DFT results

Compound & Symmetry & Case & lab value & Theory & Result \\
\hline
rhombohedral Mn$_{3}$FeCr$_{2}$O$_{8}$ & R$\bar{3}$m & - & - & PBE+U & unit-cell edge length a 6.135 Å; lattice parameter c 14.90 Å \\
WMoO6 & P4cc & -1.5% uniaxial strain along [001] & - & DFT-PBEsol & unit-cell edge length a 5.225 Å; lattice parameter c 7.814 Å; crystallographic density D$_{x}$ 5.850 g/cm³; average nearest-neighbor distance 1.821 Å; minimum first-shell coordination distance d$_{min}$ of W 1.773 Å; longest W bond length in the first coordination shell 1.903 Å \\
diamond-cubic tin & - & under an applied pressure of 1.5 GPa & Sn (gray tin, Fd-3m) at ambient pressure: density = 5.75 g/cm³; Sn (α (grey, cubic), Fd-3m) at ambient pressure: a = 6.49 Å & DFT (LDA) & unit-cell edge length a 6.410 Å; crystallographic density D$_{x}$ 5.986 g/cm³; average nearest-neighbor distance 2.776 Å; minimum first-shell coordination distance d$_{min}$ of Sn 2.776 Å; longest Sn bond length in the first coordination shell 2.776 Å; relative volume change -3.039 % \\
orthorhombic In$_{3}$GaTe$_{2}$Se$_{2}$ & F222 & +1% isotropic strain within the (100) plane & - & DFT-PBE & unit-cell edge length a 7.002 Å; unit-cell edge length b 11.77 Å; lattice parameter c 11.88 Å; crystallographic density D$_{x}$ 5.613 g/cm³; average nearest-neighbor distance 2.911 Å; minimum first-shell coordination distance d$_{min}$ of Te 2.840 Å \\